r2SCAN+D3(BJ)-ATM gives a (110) slab of AsPSr2Zn in Cmc21 (film thickness 8.2 Å) an ionization potential of 3.0 eV.
LDA gives the (100) surface of Hg3ZnSe4 in I-42m (15.0 Å film) an ionization potential of 5.9 eV.
HSEsol gives a (001) slab of BeP2 in P21/c (film thickness 10.3 Å) an ionization potential of 5.6 eV.
BEEF-vdW gives a two-dimensional (2D) nanosheet of GeP in R3m (1L) an ionization potential of 6.1 eV.
MS-B86bl gives a (11-20) slab of AsBeHSr in P3m1 (film thickness 9.9 Å) an ionization potential of 4.0 eV.
r2SCAN+D3(BJ) gives a two-dimensional (2D) nanosheet of AlGaSe3 in C2/m (number of layers: 2) an ionization potential of 6.3 eV.
LDA predicts that a (010) slab of AsCsPb in R3m (film thickness 10.9 Å) has an ionization potential of 3.3 eV.
sX-LDA predicts that a slab cut parallel to the (11-20) plane of BRbS2 (~8 Å thick, outermost Rb replaced by Cs) has an ionization potential of 4.5 eV.
HISS predicts that a (110) slab of CuO6V2 in P-1 (film thickness 6.4 Å) has an ionization potential of 9.5 eV.
LDA gives a (001) slab of Ge5Si in C2/m (H-passivated thin film, t = 10.2 Å) an ionization potential of 4.8 eV.
HSE06 gives a (100) slab of Al2GaN3 in I-4m2 (film thickness 9.4 Å) an ionization potential of 6.4 eV.
PBEsol gives a (110) slab of BaO6Ta2 in C2/m (film thickness 14.3 Å) an ionization potential of 6.7 eV.
PBEsol gives the (10-10) surface of MgAgCl3 in P-31m (5.7 Å film) an ionization potential of 7.0 eV.
HSE06 predicts that the (110) surface of Ta2SnO6 in C2/m (14.1 Å film) has an ionization potential of 6.1 eV.
optB88-vdW predicts that the (010) surface of Cs2SiH2F4 in C2/m (11.8 Å film) has an ionization potential of 5.9 eV.
SOGGA predicts that a two-dimensional (2D) nanosheet of Mo2S4Te2W in Cm (1L) has an ionization potential of 5.2 eV.
PBEsol predicts that a (010) slab of Cd2HgMg2S5 in Cm (film thickness 8.2 Å) has an ionization potential of 6.2 eV.
r2SCAN+rVV10 predicts that a (100) slab of BaO4 in C2/c (film thickness 4.9 Å) has an ionization potential of 4.5 eV.
HISS gives a (11-20) slab of GeSn4Te5 in R-3m (film thickness 6.6 Å) (remark: doubtful: the cells may differ in a second way, such as a distortion that only some of them made, so their differences needn't come from the stated change) an ionization potential of 4.7 eV.
HSE06 predicts that a (010) slab of NbO4Y in P2/c (film thickness 5.4 Å) has an ionization potential of 8.1 eV.
PBEsol+D3 gives a (100) slab of BeTe3Zn2 in Imm2 (film thickness 6.3 Å) an ionization potential of 5.3 eV.
LDA predicts that the (010) surface of MgZn3O4 in P21/m (6.0 Å film) has an ionization potential of 5.0 eV.
HISS gives the (11-20) surface of TlCrVI6 in P312 (14.2 Å film) an ionization potential of 6.4 eV.
HSE12+SOC gives a (010) slab of laurionite-type HIOSr (film thickness 4.2 Å) an ionization potential of 6.7 eV.